Simulation summary

## ZrTe2 (zirconium ditelluride) [R-3m, #166]
rev-vdW-DF2 results
theoretical electronic band gap: 0.00 eV

## As1 B3 Bi3 In1 [Amm2, #38]
LAK results
theoretical electronic band gap: 0.00 eV

## Cu2GeSSe2 [Cmc21], +2.4% biaxial strain in the (010) plane, other dimensions held
HSE results
theoretical electronic band gap: 0.91 eV

## InNbO4 (indium niobate) [P2/c, #13], external pressure of 8 GPa
r²SCAN results
theoretical electronic band gap: 3.93 eV